Computed values

1. amorphous SiO2 with 4.1 OH/nm², loss peak (mostly the O-H stretch of hydrogen-bonded OH bonded to Si) in the infrared difference spectrum (after less before, reacting groups only, field normal to the surface, 20 cm-1 line width) of the step O-H* + O-Hf(NEtMe)3* → (O)2Hf(NEtMe)2* + HNEtMe (earlier: Hf(NEtMe)4 binds at O-H and loses NEtMe as HNEtMe), supercell cross-section 1.5 nm²: r2SCAN+rVV10 (remark: such values missed their lab check in r2SCAN+rVV10; one small patch, and a learned potential made the glass; the product may have lower forms) band position (harmonic approximation) 3093 cm^-1
2. the reaction Ti(CH3CH(CH3)O)3(NH3)* → Ti(CH3CH(CH3)OH)(CH3CH(CH3)O)2(NH2)* on N/Ti-terminated TiN(100): optB88-vdW//rev-vdW-DF2 (remark: the same calculation in rev-vdW-DF2 missed its lab check) activation energy from the adsorbed reactant 0.93 eV